## hydroxylated α-cristobalite SiO2(101) (4.9 OH/nm², single silanols), etch step (*O)3SiBr + H2O(g) → (*O)3Si(OH) + HBr(g) (H2O replacing Br), 1.63 nm² cell
HSE06-D3(BJ)//r2SCAN+rVV10 with a ωB97M-V cluster correction results
remark: not checked against measurements
reactant adsorption energy (negative if bound): -0.60 eV
energy of the separated products relative to the separated reactants: -0.20 eV
reaction energy ΔE_r (free reactants to adsorbed products, desorption excluded): -0.54 eV
energy required to desorb the volatile reaction product: 0.34 eV

## Si(100)-(2×1) slab fully H-capped at the dimers, one H per dimer atom, etch step (*Ge)(*Si)(*SiH)SiH + HCl(g) → (*Ge)(*Si)SiHCl + *SiH2 (HCl breaking the Si-Si dimer bond; Ge in place of one of the site's Si neighbours), 1.18 nm² cell
RPBE//r2SCAN+rVV10 results
remark: not checked against measurements
adsorption energy before reaction (negative if bound): 0.09 eV
energy of reaction, separated reactants to product: -0.44 eV